## gas-phase dissociation GaMe(iBu) → GaMe + iBu
B2GP-PLYP-D3(BJ)//ωB97X-D3(BJ) results
remark: not checked against measurements
dissociation energy at 0 K: 1.30 eV

## the gas-phase dissociation WO2S → WO2 + S
B2GP-PLYP-D3(BJ)//ωB97X-D3(BJ) results
remark: not checked against measurements
dissociation energy at 0 K: 4.65 eV